Simulation summary

* single Ni adatom at a triangular-microfacet step edge (B step) on the (111) face of Ir: r2SCAN+rVV10 distance to the nearest Ir atom (at the step's foot) 2.40 Å, Bader charge (at the step's foot) 0.33 e, magnitude of its Hirshfeld spin moment (at the step's foot) 0.83 μB